Calculations on BaRuInP in P4/nmm, tetragonal with r²SCAN+rVV10 yield a formation energy of -0.8 eV/atom.

Calculations on lithium pyrophosphate in P21/c, monoclinic with r2SCAN meta-GGA yield a formation energy of -2.5 eV/atom.